First-principles data

1. oxygen vacancy (V_O) close to the interface between amorphous SiO₂ and amorphous InGaZnO₄, 2-coordinated site (all Si) in amorphous SiO₂, 1.5 Å away from interface 2: TASK (remark: one site in one model; a metastable level in HSE06; includes a wider rearrangement of the stack; the carrier is trapped on other atoms nearby; a lower state of another sort isn't counted; not converged with the cell's size; the same calculation in HSE06 missed its lab check) Fermi level above the amorphous InGaZnO₄ VBM at which charge states +1 and 0 have equal formation energy 1.93 eV
2. O vacancy with added N near the amorphous Al₂O₃/amorphous InGaZnO₄ interface, depth in a-InGaZnO₄ = 0.2 Å, relative to interface 1: HISS (remark: one site in one model; a metastable level in HSE06; the glass itself may hold the carrier; includes a wider rearrangement of the stack; the same calculation in HSE06 missed its lab check) Fermi level above the amorphous InGaZnO₄ VBM at which charge states +2 and +1 have equal formation energy 3.40 eV
3. oxygen vacancy (V_O) close to the interface between amorphous HfO₂ and amorphous InGaZnO₄, 6.5 Å from interface 2 in a-InGaZnO₄, coordinated by 1 Ga, 1 In and 1 Zn: HISS (remark: one site in one model; a metastable level in HSE06; the same calculation in HSE06 missed its lab check) Fermi level above the amorphous InGaZnO₄ VBM at which charge states +1 and 0 have equal formation energy 2.27 eV